Simulation summary

[r2SCAN+rVV10] magnesium tetrahydroborate (Mg(BH4)2) [P-3m1], orbitals: B H Mg: proportion of boron p states at the bottom of the conduction band of a free-standing single layer = 13 %, monolayer CBM H(s) fraction = 3 %, monolayer CBM Mg(s) fraction = 54 %